DFT results

- orthorhombic Cs₂Te₃ (cesium telluride) (Cmc2₁), V_Te, Wyckoff position 8b at (0.25, 0.33, 0.85): r2SCAN+rVV10 with HSE06 band edges ε(2+/+) − E_v 0.27 eV, E_c − ε(2+/+) 0.89 eV, ε(+/0) − E_v 0.41 eV, E_c − ε(+/0) 0.75 eV
- Sr2CaBN3 (P4/mmm), O on N's site, site 1a at 0 0 0: HSE06 (remark: further charges may be stable) ε(+/0) − E_v 1.70 eV, E_c − ε(+/0) 0.00 eV
- luzonite-type Ga₃AlAs₄, V_Ga: r2SCAN with HSE06 band edges (remark: further charges may be stable) ε(3+/+) − E_v 0.26 eV, E_c − ε(3+/+) 1.40 eV, ε(+/-) − E_v 0.26 eV, E_c − ε(+/-) 1.40 eV, ε(-/2-) − E_v 0.68 eV, E_c − ε(-/2-) 0.98 eV
- tetragonal Mg₂HgCdS₄ (magnesium mercury cadmium sulfide) (I4̄2m), Li_Hg: DD-RSH-CAM ε(+/-) − E_v 1.02 eV, E_c − ε(+/-) 2.25 eV